Calculated properties

- Ba2Sc2O5 [P4/mmm], at 9 GPa: CHGNet 0.3.0 (machine-learned potential) (remark: without LO-TO splitting) highest-frequency Γ mode without LO–TO splitting 693 1/cm
- Sr6S5Se [C2/m]: DFT-PBEsol static relative permittivity 11.6